Calculated properties

adsorbate-free Ru (0001) facet, surface Ru atom (bonded to 9 Ru, and to N of the adsorbate; 0.1 Å above the adsorbate-free surface's top heavy atom; one of 2 alike) beside intact adsorbed NH2, coverage 0.99 per nm²
functional: r2SCAN ΔSCF on r2SCAN+rVV10 geometries
Ru 3d5/2 XPS peak position on a Fermi-referenced binding-energy scale calibrated with one measured line: 279.83 eV
Ru 3d5/2 chemical shift referenced to the substrate's own Ru 3d5/2 line: -0.17 eV
initial-state component of the Ru 3d5/2 binding energy shift with respect to the substrate line: -0.11 eV
final-state contribution to the Ru 3d5/2 core-level shift relative to the substrate peak: -0.06 eV